Simulation summary

- Ru(0001) with an adatom, reaction Ru* + 2 HCl(g) + PMe3(g) → RuCl2(PMe3)(g) + H2(g) at the added Ru atom (originally bonded to 3 Ru), 1.57 nm² cell: r2SCAN+rVV10 (remark: not checked against measurements; another spin state is close in energy) overall reaction energy per atom removed -0.91 eV
- α-quartz SiO2(10-10) with 7.6 vicinal silanols per nm², band of the Si-O stretch of OH bonded to Si (mixed with the motion of the slab's own bonds; the lower in wavenumber of 2 such; 5 modes per cell), 1.3 nm² cell: rev-vdW-DF2 mean length of the stretching bonds 1.647 Å
- non-crystalline Si3N4 with 4.3 surface NH2 and 4.3 surface NH per square nanometer, tetrakis(ethylmethylamido)hafnium adsorbed on a full inhibitor layer of butanal (bound by butanal → C4H8O*; 0.9 per nm²), 1.16 nm² cell: optB88-vdW//r2SCAN+rVV10 (remark: not checked against measurements; crowded by its periodic images; one patch of a glass that a learned potential made; the slab has a lower form) molecular adsorption energy (negative if bound) -1.68 eV
- aqueous Si–N hydrolysis of the Si(NH2)2F-NHSiH3 cluster model of SiN_x with water as the attacking species, 4 further explicit waters, in pure water, an alternative to the lowest path found, associative path: LC-ωPBE-D3(BJ)/SMD//B3LYP-D4 (remark: this method missed its lab check; ωB97M-V's Si-N barriers are far below those from measured etch rates) Gibbs energy barrier at 25 °C (largest rise from the reactants or any minimum reached first) 53.9 kJ/mol
- aqueous [Mn(NH3)4(H2O)2]²⁺, octahedral, sextet: ωB97M-V/SMD//B3LYP-D4 with 12 explicit outer waters total intrinsic atomic orbital charge on the outer waters 0.29 e
- Si(100)-(2×1), with one OH and one H on each dimer, and every OH on the same side of the row, surface Si atom (bonded to O and 2 Si, and to F of the adsorbate; 1.5 Å below the adsorbate-free surface's top heavy atom) beside reacted XeF2 (split into Xe (with no bond to the surface) and 2 × F (on Si)), coverage 0.85 per nm²: PBEsol ΔSCF on r2SCAN+rVV10 geometries (remark: its lab check passed, but had no case like this; other products may be lower) core-level Si 2p3/2 binding energy (from the vacuum level of the adsorbate-free surface, calibrated to one measured line) 105.57 eV, core-level Si 2p3/2 binding-energy shift (relative to the substrate's own line) 1.86 eV
- reactant complex of the gas-phase reaction CH3C(O)OH + SiCl(OSiH3)3 → HCl + Si(OSiH3)3(OC(O)(CH3)), singlet; second reactant: a molecular model of a chloride; surface modeled: silica: ωB97X-D3(BJ) entropy at 298 K and 1 bar relative to the separated reactants -198.0 J/(mol K), total Hirshfeld charge on the first reactant's atoms 0.06 e
- non-crystalline Al2SiO5, one H2 molecule, at one cell's bottleneck, in a ring of 4 Al, 4 Si and 8 O atoms, centred 1.62 Å from the nearest atom of the undisturbed glass, closest contact H to O 1.94 Å, at the transition state: r2SCAN+rVV10 (remark: a learned potential made the glass) harmonic wavenumber of the guest with the glass held still (highest mode) 4510 cm-1, harmonic wavenumber of the guest with the glass held still (2nd highest mode) 840 cm-1, harmonic wavenumber of the guest with the glass held still (3rd highest mode) 760 cm-1, harmonic wavenumber of the guest with the glass held still (4th highest mode) 460 cm-1, harmonic wavenumber of the guest with the glass held still (5th highest mode) 390 cm-1